[DFT-PBE] Ti3SiGe4 [P-43m, #215], with the lattice vectors of Sn3SiGe4: isotropic shear modulus μ (Hill approximation) = 7.43 GPa, VRH Young's modulus = 20.84 GPa, C11 = 45.67 GPa, C12 = 30.96 GPa, C44 = 7.47 GPa
[PET-MAD-S 1.6 (machine-learned potential)] TaNb5P6 [Cm, #8]: isotropic shear modulus μ (Hill approximation) = 98.38 GPa, VRH Young's modulus = 247.2 GPa, Poisson's ratio (Voigt–Reuss–Hill average) = 0.257, isotropic aggregate VP = 6.452 km s⁻¹, transverse sound velocity vt of the polycrystalline aggregate = 3.692 km s⁻¹, θD^el = 485.3 K
[SevenNet-0 (machine-learned potential)] ordered Sn0.5GeSi1.5N4 [Pm, #6]: isotropic shear modulus μ (Hill approximation) = 68.97 GPa, VRH Young's modulus = 183.1 GPa, Poisson's ratio (Voigt–Reuss–Hill average) = 0.328, Vickers hardness HV from an empirical formula = 10.41 GPa, isotropic aggregate VP = 7.786 km s⁻¹, transverse sound velocity vt of the polycrystalline aggregate = 3.941 km s⁻¹
[DFT (LDA)] GaAlSb2 [P3m1]: isotropic shear modulus μ (Hill approximation) = 30.59 GPa, VRH Young's modulus = 77.55 GPa, C11 = 100.9 GPa, C12 = 37.49 GPa, C13 = 26.55 GPa